Calculated properties

a-HfO2 (6.7 OH/nm²), band of the bend of OH bonded to two Hf (the 4th highest in wavenumber of 7 such; one mode per cell) at the reacting site after the step O-HfCl3* + H2O → O-HfCl2(OH)* + HCl (earlier: HfCl4 binds at O-H and loses Cl as HCl), 1.2 nm² surface cell by rev-vdW-DF2 (remark: such values missed their lab check in r2SCAN+rVV10; one small patch, and a learned potential made the glass; the product may have lower forms) => harmonic wavenumber 799 cm-1
a-SiO2 (4.1 OH/nm²), band of the bend of OH bonded to Si (mixed with the Si-O stretch of OH bonded to Si; the lower in wavenumber of 2 such; one mode per cell) at the reacting site before the step O-SiHCl2* + H2O → O-SiHCl(OH)* + HCl (earlier: SiHCl3 binds at O-H and loses Cl as HCl), 1.5 nm² surface cell by r2SCAN+rVV10 (remark: such values missed their lab check in r2SCAN+rVV10; one small patch, and a learned potential made the glass) => harmonic wavenumber 992 cm-1
amorphous Si3N4 with 4.3 NH2 and 4.3 NH per nm², band of the antisymmetric C-H stretch of CH3 bonded to N (the 3rd highest in wavenumber of 3 such; 3 modes per cell) at the reacting site after the step N-H* + Hf(NMe2)4 → N-Hf(NMe2)3* + HNMe2, 1.2 nm² cell by GGA-PBEsol (remark: such values missed their lab check in r2SCAN+rVV10; one small patch, and a learned potential made the glass; the product may have lower forms) => harmonic wavenumber (intensity-weighted mean) 2871 cm-1
bare (110)-oriented Mo, band of the umbrella of CH3 bonded to Si (one mode per cell) at the reacting site after the step SiMe3(NMe2) → SiMe3* + NMe2*, 1.1 nm² surface cell by r2SCAN+rVV10 (remark: such values missed their lab check in r2SCAN+rVV10; the product may have lower forms) => harmonic wavenumber 1232 cm-1, harmonic wavenumber with D in place of H 964 cm-1
zinc-blende InP (F-43m, no. 216), pair made of beryllium at the indium position and a phosphorus-site vacancy, charge +2, C3v symmetry, local vibrational mode: the 3rd highest of 4 found about its light atoms, in a phonon gap by RPBE at r2SCAN's lattice (remark: its lab check passed, but had no case like this; the defect has a further local mode, which wasn't calculated; further local modes may be missing) => harmonic wavenumber (64-site cell, one k-point) 249 cm-1
bare Cu(111), band of the antisymmetric Mo-Cl stretch of Cl bonded to Cu and Mo (one mode per cell) at the reacting site after the step MoO2Cl2 → MoOCl2* + O*, 0.9 nm² cell by GGA-PBEsol (remark: such values missed their lab check in r2SCAN+rVV10; the product may have lower forms) => harmonic wavenumber 373 cm-1
α-Al2O3(0001) (hydroxylated, terminal OH: 5.1 nm⁻², bridging OH: 5.1 nm⁻²), band of the antisymmetric Al-O stretch of OH bonded to three Al (mixed with the bend of OH bonded to Al; motion of the slab's own bonds; 9 modes per cell), 1.4 nm² surface cell by GGA-PBEsol (remark: such values missed their lab check in r2SCAN+rVV10) => harmonic wavenumber (intensity-weighted mean) 614 cm-1
tungstenite (WS2) (P63/mmc, no. 194), pair made of chlorine at the sulfur position and the hydrogen interstitial, 2H polytype, at the measured lattice, charge -1, Cs symmetry, local vibrational mode: the highest of 5, mainly a stretch of W-H by r²SCAN => harmonic wavenumber 1351 cm-1, harmonic wavenumber (D in place of the defect's H) 960 cm-1